According to DFT (PBEsol), the F_{i} defect in Mo [Im-3m] (remark: not checked against measurements) has a formation energy relative to that of F's most stable site of 0.42 eV.